With r2SCAN, we obtain for Ta5Ge3 (I4/mcm) a shear modulus μ of 119 GPa and a Young's modulus of elasticity of 302 GPa.
With r2SCAN+rVV10, we obtain for PtTl (P6₃/mmc) a shear modulus μ of 31 GPa and a Young's modulus of elasticity of 86 GPa.